Mo substituting for Al at the Σ5 (310)[001] symmetric tilt grain boundary in CsCl-type NiAl, most stable site, one solute atom per 0.78 nm² | r²SCAN | distance from the Mo solute to the nearest Ni atom: 2.60 Å | distance from the Mo solute to the nearest Al atom: 2.77 Å | m_Hirshfeld of the Mo solute: 0.00 μ_B | molybdenum solute atomic volume from Voronoi analysis: 14.0 Å^3